zircon (ZrSiO4), substitutional Y impurity at the Zr site adjacent to an O vacancy, charge 0, spin 1/2, about Cs symmetry, nucleus: Zr with 8 O at 2.11 to 2.28 Å, 3.66 Å from the atom with the most spin
functional: r2SCAN on HSE06 geometries
remark: this charge is never the stable one
⁹¹Zr quadrupole coupling constant CQ: 23.0 MHz
∫(ρ↑ − ρ↓) dV over the atom's Voronoi cell: 0.012 electrons

monoclinic HfO2 in P21/c, Y on Hf's site next to Zr on Hf's site, charge +1, spin 1, about C1 symmetry, nucleus: Zr with 7 O at 2.00 to 2.27 Å, part of the defect, 3.65 Å from the atom with the most spin
functional: DFT-HSE06
remark: the sign means little, as η is near 1
⁹¹Zr quadrupole coupling constant CQ: -27.6 MHz
η: 0.97